Within PBE, zinc-blende tin carbide(110) (10.8-Å-thick slab passivated with hydrogen) is found to have a conduction band minimum below the vacuum level of 3.0 eV. Ga2TeSe in No. 156 was studied in MACE-MPA-0+D3(BJ) (machine-learned potential), where its K0 equals 31 GPa. Within PBE, BaPbHfZrO6 in Pmmm (remark: doubtful: it includes the strain energy of another functional's geometry) is found to have an E_f of -3.0 eV/atom. Pb4TeSe3 in No. 221 was studied in PBE, where its volume per atom equals 32 Å³/atom. Nb2Mo3 in No. 12 was studied in r2SCAN, where its volume per atom equals 16 Å³/atom. Within PBEsol, MgZn4S5(100) in No. 44 (film thickness 3.8 Å) is found to have a VBM depth below vacuum of 6.2 eV. 1T-platinum ditelluride(11-20) (film thickness 8.1 Å) was studied in LDA, where its electronic DOS in a window of about ±0.2 eV centered on the Fermi energy equals 0.596 states/eV per atom. Within PBE+D3(BJ), a two-dimensional crystal of bismuth bromide (BiBr3) in No. 12 (1 layer thick) is found to have a cleavage energy of 0.2 J/m².